Computed values

| crystal | symmetry | case | theory | displacement of S off the lattice site [Å] |
|---|---|---|---|---|
| Ru | P63/mmc | H_i–S_Ru defect pair, 96-atom host supercell, defects separated by 3.71 Å, no host atom adjacent to both, 6 ruthenium atoms next to the hydrogen | DFT-r2SCAN | 0.48 |